BEEF-vdW on rev-vdW-DF2 geometries gives an ordered monolayer of the phosphonic acid C6H7O3P (R-PO(OH)2 → RPO3H* + H*, R = phenyl, H* on a surface anion) on bare rutile SnO2(110) (remark: not checked against measurements; sensitive to the slab's thickness; a small difference, which magnifies errors; at one density or more, a proton has passed between the heads, so the equation gives their average form; at one density or more, protons moved, so the layer isn't quite the equation's product) an incremental reaction energy per added molecule (2.33 → 3.11 nm⁻², negative if exothermic) of -1.9 eV.
PBEsol on rescaled r2SCAN geometries predicts that Br trapped at a vacancy of N in TaN (space group P-6m2) (remark: not checked against measurements; the small cell strains the interstitial, raising its energy) has a log₁₀(N_vac/N_host) for a trapped Br fraction of 0.5 at T = 100 °C of -114.3, a log₁₀(N_vac/N_host) for a trapped Br fraction of 0.5 at T = 400 °C of -63.2 and a log₁₀(N_vac/N_host) for a trapped Br fraction of 0.5 at T = 800 °C of -39.4.
harmonic transition-state theory on RPBE//rev-vdW-DF2 predicts that *RuCl3 → *RuCl2 + *Cl on the Al/Ru-terminated RuAl(110) facet has a lg(k_fwd/s⁻¹) at 200 °C of 12.2, a lg(k_fwd/s⁻¹) at 300 °C of 12.3, a lg(k_fwd/s⁻¹) at 400 °C of 12.3 and a log10(k_rev/s⁻¹) at 300 °C, per site at unit coverages of 6.9.
DFT-r2SCAN gives a substitutional Y impurity at the Hf site complexed with an O vacancy (YHf–VO) in monoclinic hafnium dioxide (space group P2_1/c) (charge -1, on the O site with 3 Hf at 2.04 to 2.14 Å, atom: Y with 6 O at 2.16 to 2.40 Å, part of the defect) (remark: the vacancy's electrons may be shared out unevenly) a net Bader charge on Y in the ground state of 2.10 e.